Task: estimate the HSE06 result for interstitial Ag in alpha-quartz SiO2 [P3221] (charge +2, spin 1/2, about C2 symmetry, nucleus: Ag with 6 O at 2.06 to 2.50 Å, part of the defect and with the most spin) (remark: transition-metal guests' couplings missed their lab check; the orbital term is left out, and may be large).
Answer: smallest-magnitude principal value of the ¹⁰⁷Ag hyperfine tensor 10.6 MHz, intermediate-magnitude principal value of the ¹⁰⁷Ag hyperfine tensor 31.8 MHz, principal ¹⁰⁷Ag hyperfine coupling constant of largest magnitude -95.7 MHz and core-polarization part of the isotropic ¹⁰⁷Ag hyperfine coupling 19.6 MHz